At the transition-state theory on rev-vdW-DF2//r²SCAN+rVV10 level, the reaction [C2H5O]* + Hf(NMe2)4 → NMe2* + [C2H5O]Hf(NMe2)3 (Hf(NMe2)4 = tetrakis(dimethylamido)hafnium) at a full inhibitor layer of ethanol (bound by EtOH + OH* → C2H5O* + H2O; 4.1 per nm²) on amorphous TiO2 surface bearing 4.1 OH groups per nm² (supercell area 1.46 nm², p_gas = 10 Pa) (remark: not checked against measurements; no saddle was found; one patch of a glass that a learned potential made; the products lie above the transition state; with estimated vibrations) shows a log10 of the reactive sticking probability at 250 °C of -0.3. According to transition-state theory with Eckart tunneling on ωB97M-V//ωB97X-D3(BJ), MoO2F2 + SiH2Cl2 → MoH(O)2F + SiHCl2F (gas-phase ligand exchange) (remark: not checked against measurements) has a log₁₀ reaction probability per collision (100 °C, high-pressure limit) of -15.1, a log₁₀ reaction probability per collision (200 °C, high-pressure limit) of -13.1, a log₁₀ reaction probability per collision (300 °C, high-pressure limit) of -11.8 and a log₁₀ reaction probability per collision (400 °C, high-pressure limit) of -10.9. At the transition-state theory with Eckart tunneling on ωB97M-V//ωB97X-D3(BJ) level, WCl5 + Zn(C2H5)2 → W(C2H5)Cl4 + Zn(C2H5)Cl (gas-phase ligand exchange) (remark: not checked against measurements; overstated, as the saddle lies below the reactants; strong spin-orbit coupling is left out) shows a log₁₀ reaction probability per collision (100 °C, high-pressure limit) of -3.4, a log₁₀ reaction probability per collision (200 °C, high-pressure limit) of -4.1, a log₁₀ reaction probability per collision (300 °C, high-pressure limit) of -4.5 and a log₁₀ reaction probability per collision (400 °C, high-pressure limit) of -4.8. According to transition-state theory on rev-vdW-DF2//r²SCAN+rVV10, the reaction Ru(EtCp)2 → C14H17Ru* + H* (by C-H scission, on the surface's metal atoms; Ru(EtCp)2 = bis(ethylcyclopentadienyl)ruthenium) at a full inhibitor layer of 1,3-dimethylimidazol-2-ylidene (bound by IMe → C5H7N2* + ½ H2; 3.4 per nm²) on pristine TiN(100) (supercell area 1.78 nm², p_gas = 10 Pa) (remark: not checked against measurements; with estimated vibrations) has a log10 of the reactive sticking probability at 250 °C of -17.4. According to transition-state theory on rev-vdW-DF2//r²SCAN+rVV10, the reaction HfCl4 → HfCl3* + Cl* on 0.50 ML O/Mo(110) in the (2×1) phase (3-fold hollow sites) (supercell area 1.12 nm², p_gas = 10 Pa) (remark: this method missed its lab check on sticking probabilities; an upper limit; no saddle was found) has a log10 of the reactive sticking probability at 250 °C of 0.0. According to transition-state theory with Eckart tunneling on ωB97M-V//ωB97X-D3(BJ), the gas-phase oxidative addition of H2 to Rh(CH2CHCH2)(CO)2 to form RhH2(CH2CHCH2)(CO)2 (remark: this method missed its lab check on rates; may be far slower at low pressure) has a log₁₀ reaction probability per collision (100 °C, high-pressure limit) of -9.5, a log₁₀ reaction probability per collision (200 °C, high-pressure limit) of -8.2, a log₁₀ reaction probability per collision (300 °C, high-pressure limit) of -7.3 and a log₁₀ reaction probability per collision (400 °C, high-pressure limit) of -6.8. According to transition-state theory with Eckart tunneling on ωB97M-V//ωB97X-D3(BJ), the gas-phase reaction WF6 + cyclo[OSiH2OSiH2] → W(OSiH2OSiH2F)F5 (second reactant: a molecular model of a siloxane ring of two Si; surface modeled: silica) (remark: not checked against measurements; overstated, as the saddle lies below the reactants) has a log₁₀ reaction probability per collision (100 °C, high-pressure limit) of -4.5, a log₁₀ reaction probability per collision (200 °C, high-pressure limit) of -4.6, a log₁₀ reaction probability per collision (300 °C, high-pressure limit) of -4.6 and a log₁₀ reaction probability per collision (400 °C, high-pressure limit) of -4.7. According to transition-state theory with Eckart tunneling on ωB97M-V//ωB97X-D3(BJ), the gas-phase reaction Hf(CH3)2Cp2 + SiF(OH)(OSiH3)2 → Hf(OSiF(OSiH3)2)(CH3)2Cp + CpH (second reactant: a molecular model of a silanol beside a fluoride; surface modeled: silica) (remark: not checked against measurements; part of the path wasn't followed, so the barrier may be higher) has a log₁₀ reaction probability per collision (100 °C, high-pressure limit) of -15.4, a log₁₀ reaction probability per collision (200 °C, high-pressure limit) of -13.9, a log₁₀ reaction probability per collision (300 °C, high-pressure limit) of -12.8 and a log₁₀ reaction probability per collision (400 °C, high-pressure limit) of -12.1. At the transition-state theory on r²SCAN+rVV10 level, the reaction OH* + OctPO3H2 → C8H18O3P* + H2O (OctPO3H2 = octylphosphonic acid) on amorphous Al2O3 surface bearing 7.2 OH groups per nm² (supercell area 2.22 nm², p_gas = 10 Pa) (remark: this method missed its lab check on sticking probabilities; no saddle was found; one patch of a glass that a learned potential made; the path is probably at a poor site; the slab has a lower form; with estimated vibrations) shows a log10 of the reactive sticking probability at 250 °C of 0.0. At the transition-state theory on r²SCAN+rVV10 level, the reaction O-H* + Ta(NtBu)(NMe2)3 → O-Ta(NtBu)(NMe2)2* + HNMe2 (Ta(NtBu)(NMe2)3 = (tert-butylimido)tris(dimethylamido)tantalum) on methylated amorphous SiO2 (a model of SiOCH), with 2.8 Si-CH3 and 1.4 OH per nm² (1.45 nm² cell, gas at 10 Pa) (remark: this method missed its lab check on sticking probabilities; an upper limit; no saddle was found; one patch of a glass that a learned potential made; the slab may have a lower form) shows a log10 of the reactive sticking probability at 250 °C of 0.0. According to transition-state theory with Eckart tunneling on ωB97M-V//ωB97X-D3(BJ), MoO2I2 + HCHO → Mo(HCOO)(OH)I2 (addition, gas phase) (remark: not checked against measurements; needs a change of spin, so may be far slower; may be far slower at low pressure; a path in another spin may be far faster) has a log10 of the ratio of the singlet-path reaction rate to the collision rate at 100 °C in the high-pressure limit of -35.6, a log10 of the ratio of the singlet-path reaction rate to the collision rate at 200 °C in the high-pressure limit of -29.9, a log10 of the ratio of the singlet-path reaction rate to the collision rate at 300 °C in the high-pressure limit of -25.9 and a log10 of the ratio of the singlet-path reaction rate to the collision rate at 400 °C in the high-pressure limit of -23.1. According to transition-state theory with Eckart tunneling on ωB97M-V//ωB97X-D3(BJ), the gas-phase ligand exchange WO2Cl2 + SiH3N(CH3)2 → WO2(N(CH3)2)Cl + SiH3Cl (remark: not checked against measurements) has a log₁₀ reaction probability per collision (100 °C, high-pressure limit) of -8.4, a log₁₀ reaction probability per collision (200 °C, high-pressure limit) of -8.1, a log₁₀ reaction probability per collision (300 °C, high-pressure limit) of -7.8 and a log₁₀ reaction probability per collision (400 °C, high-pressure limit) of -7.6. According to transition-state theory with Eckart tunneling on ωB97M-V//ωB97X-D3(BJ), the gas-phase reaction CoCp(CO) + Si(NH2)4 → CoH(NHSi(NH2)3)Cp(CO) (second reactant: a molecular model of an amino group; surface modeled: silicon nitride) (remark: not checked against measurements; needs a change of spin, so may be far slower) has a log10 of the ratio of the singlet-path reaction rate to the collision rate at 100 °C in the high-pressure limit of -19.7, a log10 of the ratio of the singlet-path reaction rate to the collision rate at 200 °C in the high-pressure limit of -17.0, a log10 of the ratio of the singlet-path reaction rate to the collision rate at 300 °C in the high-pressure limit of -15.2 and a log10 of the ratio of the singlet-path reaction rate to the collision rate at 400 °C in the high-pressure limit of -13.9. At the transition-state theory with Eckart tunneling on ωB97M-V//ωB97X-D3(BJ) level, the O-atom transfer WOF4(g) + CO(g) → WF4(g) + CO2(g) (remark: this method missed its lab check on rates; part of the path wasn't followed, so the barrier may be higher; a far lower saddle may exist) shows a log₁₀ reaction probability per collision (100 °C, high-pressure limit) of -29.2, a log₁₀ reaction probability per collision (200 °C, high-pressure limit) of -24.0, a log₁₀ reaction probability per collision (300 °C, high-pressure limit) of -20.6 and a log₁₀ reaction probability per collision (400 °C, high-pressure limit) of -18.1. According to transition-state theory on r²SCAN+rVV10, the reaction O-H* + Ru(EtCp)2 → O-Ru(EtCp)* + EtCpH (Ru(EtCp)2 = bis(ethylcyclopentadienyl)ruthenium) at a full inhibitor layer of acetic acid (bound by AcOH + OH* → C2H3O2* + H2O; 3.9 per nm²), less one molecule per cell, on amorphous Ta2O5 surface bearing 4.7 OH groups per nm² (supercell area 1.27 nm², p_gas = 10 Pa) (remark: not checked against measurements; no saddle was found; one patch of a glass that a learned potential made; the products lie above the transition state; the slab has a lower form; with estimated vibrations) has a log10 of the reactive sticking probability at 250 °C of -12.8. At the transition-state theory with Eckart tunneling on ωB97M-V//ωB97X-D3(BJ) level, the gas-phase oxygen transfer MoO3 + CO → MoO2 + CO2 (remark: this method missed its lab check on rates; in ωB97M-V at 300 °C it's limited by the products' separation, so only an upper bound; part of the path wasn't followed, so the barrier may be higher; needs a change of spin, so may be far slower; overstated, as the saddle lies below the reactants; the pair may be trapped as a complex) shows a log10 of the ratio of the singlet-path reaction rate to the collision rate at 100 °C in the high-pressure limit of -2.8, a log10 of the ratio of the singlet-path reaction rate to the collision rate at 200 °C in the high-pressure limit of -2.2, a log10 of the ratio of the singlet-path reaction rate to the collision rate at 300 °C in the high-pressure limit of -1.8 and a log10 of the ratio of the singlet-path reaction rate to the collision rate at 400 °C in the high-pressure limit of -1.6. According to transition-state theory on r²SCAN+rVV10, the reaction Mo(PhEt)2 → C16H19Mo* + H* (by C-H scission; Mo(PhEt)2 = bis(ethylbenzene)molybdenum) at a full inhibitor layer of butanethiol (bound by BuSH → C4H9* + S* + ½ H2; 2.7 per nm²) on bare W(110) (1.48 nm² cell, gas at 10 Pa) (remark: not checked against measurements; a structure isn't fully relaxed; an unconfirmed saddle; the inhibitors move aside, over an unknown barrier; with estimated vibrations) has a log10 of the reactive sticking probability at 250 °C of -10.2. According to transition-state theory with Eckart tunneling on ωB97M-V//ωB97X-D3(BJ), the gas-phase ligand exchange Ru(C2H5)Cp(CO)2 + Al(CH3)2Cl → RuCpCl(CO)2 + Al(C2H5)(CH3)2 (remark: not checked against measurements) has a log₁₀ reaction probability per collision (100 °C, high-pressure limit) of -22.2, a log₁₀ reaction probability per collision (200 °C, high-pressure limit) of -18.9, a log₁₀ reaction probability per collision (300 °C, high-pressure limit) of -16.7 and a log₁₀ reaction probability per collision (400 °C, high-pressure limit) of -15.1. According to transition-state theory with Eckart tunneling on ωB97M-V//ωB97X-D3(BJ), SiH(CH3)3 + SiH2Cl2 → SiCl(CH3)3 + SiH3Cl (gas-phase ligand exchange) (remark: not checked against measurements) has a log₁₀ reaction probability per collision (100 °C, high-pressure limit) of -25.3, a log₁₀ reaction probability per collision (200 °C, high-pressure limit) of -21.0, a log₁₀ reaction probability per collision (300 °C, high-pressure limit) of -18.2 and a log₁₀ reaction probability per collision (400 °C, high-pressure limit) of -16.2. At the transition-state theory with Eckart tunneling on ωB97M-V//ωB97X-D3(BJ) level, the gas-phase abstraction Ir(EtCp)(cod) + H → Ir(cyclo[CH2CH2CHCHCH2CHCHCH])(EtCp) + H2 (cod: 1,5-cyclooctadiene) (remark: not checked against measurements) shows a log₁₀ reaction probability per collision (100 °C, high-pressure limit) of -4.4, a log₁₀ reaction probability per collision (200 °C, high-pressure limit) of -4.0, a log₁₀ reaction probability per collision (300 °C, high-pressure limit) of -3.7 and a log₁₀ reaction probability per collision (400 °C, high-pressure limit) of -3.5. According to transition-state theory with Eckart tunneling on ωB97M-V//ωB97X-D3(BJ), the homogeneous gas-phase protolytic reaction between Ni(CH2CHCH2)2 and CH3OH producing Ni(CH2CHCH2)(CH3O) and CH3CHCH2 (remark: this method missed its lab check on rates; part of the path wasn't followed, so the barrier may be higher) has a log₁₀ reaction probability per collision (100 °C, high-pressure limit) of -12.1, a log₁₀ reaction probability per collision (200 °C, high-pressure limit) of -10.6, a log₁₀ reaction probability per collision (300 °C, high-pressure limit) of -9.5 and a log₁₀ reaction probability per collision (400 °C, high-pressure limit) of -8.8. According to transition-state theory on rev-vdW-DF2//r²SCAN+rVV10, the reaction MoCl5 → MoCl4* + Cl* at a full inhibitor layer of 3-hexyne (bound by hexyne → C6H9* + ½ H2; 3.2 per nm²), less one molecule per cell, on bare ruthenium(0001) (supercell area 1.57 nm², p_gas = 10 Pa) (remark: not checked against measurements; an unconfirmed saddle; with estimated vibrations) has a log10 of the reactive sticking probability at 400 °C of 0.0. At the transition-state theory with Eckart tunneling on ωB97M-V//ωB97X-D3(BJ) level, the protonolysis reaction WF6 + HN(CH3)2 → W(N(CH3)2)F5 + HF in the gas phase (remark: this method missed its lab check on rates) shows a log₁₀ reaction probability per collision (100 °C, high-pressure limit) of -17.1, a log₁₀ reaction probability per collision (200 °C, high-pressure limit) of -14.6, a log₁₀ reaction probability per collision (300 °C, high-pressure limit) of -12.9 and a log₁₀ reaction probability per collision (400 °C, high-pressure limit) of -11.7. According to transition-state theory with Eckart tunneling on ωB97M-V//ωB97X-D3(BJ), the gas-phase reaction Al(CH3CH(CH3)O)(CH3)2 + cyclo[OSiH2OSiH2OSiH2OSiH2] → Al(OSiH2OSiH2OSiH2OSiH2OCH(CH3)2)(CH3)2 (second reactant: a molecular model of a siloxane ring of four Si; surface modeled: silica) (remark: not checked against measurements; overstated, as the saddle lies below the reactants) has a log₁₀ reaction probability per collision (100 °C, high-pressure limit) of 0.0, a log₁₀ reaction probability per collision (200 °C, high-pressure limit) of -0.1, a log₁₀ reaction probability per collision (300 °C, high-pressure limit) of -0.7 and a log₁₀ reaction probability per collision (400 °C, high-pressure limit) of -1.7.